When the reaction CH3OH* → CH2OH* + H* on Si-terminated tetragonal WSi2(112) is calculated with harmonic transition-state theory on r²SCAN+rVV10//rev-vdW-DF2 (remark: the same calculation in rev-vdW-DF2 missed its lab check on barriers), the log10 of the forward rate constant in s⁻¹ (200 °C) is -3.1, the log10 of the forward rate constant in s⁻¹ (300 °C) is -0.3, the log10 of the forward rate constant in s⁻¹ (400 °C) is 1.7, the log10 of the backward rate constant in s⁻¹ (300 °C, per site at unit coverages) is -5.2 and the log10 of the reaction probability per collision from the gas (300 °C) is -9.4. When the reaction Mo(C6H6)2* → Mo(cyclo[CCHCHCHCHCH])(C6H6)* + H* on Mo(110) precovered with 9.1 NH per nm² (periodic surface cell of 1.75 square nanometres) is calculated with harmonic transition-state theory on optB88-vdW//rev-vdW-DF2 (remark: the same calculation in rev-vdW-DF2 missed its lab check on clean surfaces' barriers; the layer rearranges into a higher form than its reference, and a lower one may exist; the barrier may be too high, as the path starts above the reactants' lowest state; may be too fast, as any rise to the separated fragments isn't counted), the log10 of the forward rate constant in s⁻¹ (200 °C) is 6.0, the log10 of the forward rate constant in s⁻¹ (300 °C) is 7.2 and the log10 of the forward rate constant in s⁻¹ (400 °C) is 8.1. We ran harmonic transition-state theory on optB88-vdW//rev-vdW-DF2 on *AlClI2 → *AlI2 + *Cl on the Al/Ir-terminated IrAl(110) facet (remark: the same calculation in rev-vdW-DF2 missed its lab check on barriers; further bonds break past the saddle) and found that its log10 of the forward rate constant in s⁻¹ (200 °C) is 4.1, its log10 of the forward rate constant in s⁻¹ (300 °C) is 5.6, its log10 of the forward rate constant in s⁻¹ (400 °C) is 6.6, its log10 of the backward rate constant in s⁻¹ (300 °C, per site at unit coverages) is 12.4 and its log10 of the reaction probability per collision from the gas (300 °C) is 0.0. We ran harmonic transition-state theory on r²SCAN+rVV10//rev-vdW-DF2 on Al(Me-amd)(CH3)2* → Al(CH3)2* + Me-amd* on Al/Ni-terminated NiAl(110) (Me-amd: N,N'-dimethylacetamidinate) (remark: the same calculation in rev-vdW-DF2 missed its lab check on barriers) and found that its log10 of the forward rate constant in s⁻¹ (200 °C) is 10.5, its log10 of the forward rate constant in s⁻¹ (300 °C) is 11.0, its log10 of the forward rate constant in s⁻¹ (400 °C) is 11.4, its log10 of the backward rate constant in s⁻¹ (300 °C, per site at unit coverages) is 9.8 and its log10 of the reaction probability per collision from the gas (300 °C) is 0.0. We ran harmonic transition-state theory on r²SCAN+rVV10//rev-vdW-DF2 on the reaction Ir(MeCp)(chd)* → Ir(cyclo[C(CH2)CHCHCHCH])(chd)* + H* on Ir(111) precovered with 7.4 O per nm² (1.61 nm² cell, chd: 1,3-cyclohexadiene) (remark: the same calculation in rev-vdW-DF2 missed its lab check on clean surfaces' barriers; an adsorbed state may be short-lived; the barrier may be too high, as the path starts above the reactants' lowest state; may be too fast, as any rise to the separated fragments isn't counted) and found that its log10 of the forward rate constant in s⁻¹ (200 °C) is 2.2, its log10 of the forward rate constant in s⁻¹ (300 °C) is 4.1 and its log10 of the forward rate constant in s⁻¹ (400 °C) is 5.4. We ran harmonic transition-state theory on RPBE//rev-vdW-DF2 on the reaction Rh(EtCp)(cod)* + O* → Rh(cyclo[CCH2CH2CHCHCH2CH2CH])(EtCp)* + OH* on Rh(211) (cod: 1,5-cyclooctadiene) (remark: the barrier may be far too high, as the path may not begin at the reactant's lowest pose) and found that its log10 of the forward rate constant in s⁻¹ (200 °C, per site at unit coverages) is 1.8, its log10 of the forward rate constant in s⁻¹ (300 °C, per site at unit coverages) is 3.6, its log10 of the forward rate constant in s⁻¹ (400 °C, per site at unit coverages) is 4.9 and its log10 of the backward rate constant in s⁻¹ (300 °C, per site at unit coverages) is -8.8. We ran harmonic transition-state theory on rev-vdW-DF2 on the dissociation step *COOH → *CO + *OH on the (100) facet of TiN terminated by both N and Ti (remark: this method missed its lab check on barriers; the saddle is mainly another motion than the bond's breaking) and found that its log10 of the forward rate constant in s⁻¹ (200 °C) is 8.6, its log10 of the forward rate constant in s⁻¹ (300 °C) is 9.3, its log10 of the forward rate constant in s⁻¹ (400 °C) is 9.8 and its log10 of the backward rate constant in s⁻¹ (300 °C, per site at unit coverages) is 3.7. When dissociation of adsorbed SiN(CH3)2 into adsorbed N(CH3)2 and an adsorbed Si atom on Ni-terminated δ-Ni2Si(100) (axes b < a < c) is calculated with harmonic transition-state theory on r²SCAN+rVV10//rev-vdW-DF2 (remark: the same calculation in rev-vdW-DF2 missed its lab check on barriers), the log10 of the forward rate constant in s⁻¹ (200 °C) is 2.7, the log10 of the forward rate constant in s⁻¹ (300 °C) is 4.3 and the log10 of the forward rate constant in s⁻¹ (400 °C) is 5.5. When AlH(acac)* → AlH* + acac* on RhAl(110) (Al/Rh termination) (acac: acetylacetonate) is calculated with harmonic transition-state theory on RPBE//rev-vdW-DF2 (remark: the saddle has no imaginary mode on a rigid slab; DFT didn't follow the whole path), the log10 of the forward rate constant in s⁻¹ (200 °C) is -21.6, the log10 of the forward rate constant in s⁻¹ (300 °C) is -15.9, the log10 of the forward rate constant in s⁻¹ (400 °C) is -11.8 and the log10 of the backward rate constant in s⁻¹ (300 °C, per site at unit coverages) is 5.6. We ran harmonic transition-state theory on optB88-vdW//rev-vdW-DF2 on the reaction Pt(CH3)2(cod)* → Pt(cyclo[CH2CH2CHCHCH2CHCHCH])(CH3)2* + H* on Si-terminated PtSi(011) (axes b < a < c) (cod: 1,5-cyclooctadiene) (remark: the same calculation in rev-vdW-DF2 missed its lab check on barriers; it probably has a faster way to split) and found that its log10 of the forward rate constant in s⁻¹ (200 °C) is -0.5, its log10 of the forward rate constant in s⁻¹ (300 °C) is 1.8, its log10 of the forward rate constant in s⁻¹ (400 °C) is 3.5, its log10 of the backward rate constant in s⁻¹ (300 °C, per site at unit coverages) is -2.7 and its log10 of the reaction probability per collision from the gas (300 °C) is 0.0. When the surface step Ta(CH3)3Cl2* + AlCl2* → Ta(CH3)3Cl* + AlCl3* on the aluminum-terminated (110) face of Al3Ta is calculated with harmonic transition-state theory on r²SCAN+rVV10//rev-vdW-DF2 (remark: the same calculation in rev-vdW-DF2 missed its lab check on barriers; an adsorbed state has a lower form, perhaps behind a barrier; the barrier may be too low, as DFT didn't follow the whole path; no saddle, as the path falls straight to the products), the log10 of the forward rate constant in s⁻¹ (200 °C, per site at unit coverages) is 7.0, the log10 of the forward rate constant in s⁻¹ (300 °C, per site at unit coverages) is 7.6 and the log10 of the forward rate constant in s⁻¹ (400 °C, per site at unit coverages) is 8.0. When the conversion of ScI3* + Al* to ScI2* + AlI* over Al3Sc(111) with a mixed Al–Sc termination is calculated with harmonic transition-state theory on RPBE//rev-vdW-DF2, the log10 of the forward rate constant in s⁻¹ (200 °C, per site at unit coverages) is 5.5, the log10 of the forward rate constant in s⁻¹ (300 °C, per site at unit coverages) is 6.7, the log10 of the forward rate constant in s⁻¹ (400 °C, per site at unit coverages) is 7.5 and the log10 of the backward rate constant in s⁻¹ (300 °C, per site at unit coverages) is 11.2. We ran harmonic transition-state theory on optB88-vdW//rev-vdW-DF2 on the reaction Ti(CH3)* → Ti* + CH3* on Al-terminated Al3Ti(110) (remark: the same calculation in rev-vdW-DF2 missed its lab check on barriers) and found that its log10 of the forward rate constant in s⁻¹ (200 °C) is 3.3, its log10 of the forward rate constant in s⁻¹ (300 °C) is 5.1, its log10 of the forward rate constant in s⁻¹ (400 °C) is 6.3 and its log10 of the backward rate constant in s⁻¹ (300 °C, per site at unit coverages) is 8.9. When the reaction CH3CHCH2* → CH3CHCH* + H* on Ru/Si-terminated CsCl-type RuSi(110) is calculated with harmonic transition-state theory on r²SCAN+rVV10//rev-vdW-DF2 (remark: the same calculation in rev-vdW-DF2 missed its lab check on barriers), the log10 of the forward rate constant in s⁻¹ (200 °C) is 4.9, the log10 of the forward rate constant in s⁻¹ (300 °C) is 6.3, the log10 of the forward rate constant in s⁻¹ (400 °C) is 7.3, the log10 of the backward rate constant in s⁻¹ (300 °C, per site at unit coverages) is 6.6 and the log10 of the reaction probability per collision from the gas (300 °C) is -2.5. When *CH2C(NH2)NH2 → *CH2C(NH)NH2 + *H on the Ni/Si-terminated NiSi(111) facet is calculated with harmonic transition-state theory on optB88-vdW//rev-vdW-DF2 (remark: the same calculation in rev-vdW-DF2 missed its lab check on barriers; the surface itself rearranges), the log10 of the forward rate constant in s⁻¹ (200 °C) is 6.3, the log10 of the forward rate constant in s⁻¹ (300 °C) is 7.4, the log10 of the forward rate constant in s⁻¹ (400 °C) is 8.2, the log10 of the backward rate constant in s⁻¹ (300 °C, per site at unit coverages) is 1.4 and the log10 of the reaction probability per collision from the gas (300 °C) is 0.0. When the reaction PF2* → PF* + F* on Si-terminated CoSi2(111) is calculated with harmonic transition-state theory on r²SCAN+rVV10//rev-vdW-DF2 (remark: the same calculation in rev-vdW-DF2 missed its lab check on barriers), the log10 of the forward rate constant in s⁻¹ (200 °C) is 4.4, the log10 of the forward rate constant in s⁻¹ (300 °C) is 5.9, the log10 of the forward rate constant in s⁻¹ (400 °C) is 7.0 and the log10 of the backward rate constant in s⁻¹ (300 °C, per site at unit coverages) is 0.1.